Calculated properties

Calculations on an Al atom (bonded to 3 Cl, and to N of the surface) of intact adsorbed AlCl3 on bare β-Si3N4 (0001) surface (θ = 0.67 nm⁻²) with HSE06 ΔSCF on r2SCAN+rVV10 geometries (remark: its lab check passed, but had no case like this; the surface is metastable, as it has a lower form; its calibration, in a metal, may not carry over; at best metastable, as a reacted form is lower) yield a core-level Al 2p3/2 binding energy (from the vacuum level of the adsorbate-free surface, calibrated to one measured line) of 81.29 eV.